First-principles data

According to RPBE, interstitial C at the Σ7 (321)[-111] symmetric tilt grain boundary in bcc W (one C atom per 0.38 nm² of boundary, pulled along its normal at 0 K with the lateral lattice held, 60-site bicrystal 5.5 Å across at its narrowest with boundaries 13 Å apart) (remark: not checked against measurements; the boundary with C gave way in part first, so it may depend much on the loading steps; too small to tell from the scatter between runs) has a change in the ideal tensile strength from the clean boundary's of -7.1 %. At the PBEsol level, interstitial B at the Σ5 (210)[001] symmetric tilt grain boundary in CsCl-type NiAl (0 K tensile test normal to the grain boundary with no lateral cell relaxation, one B atom for every 0.37 nm² of boundary, 88-site bicrystal model measuring 5.7 Å in its narrowest direction with a boundary every 14 Å) (remark: not checked against measurements; too small to tell from the scatter between runs) shows a change in the ideal tensile strength from the clean boundary's of 0.0 %.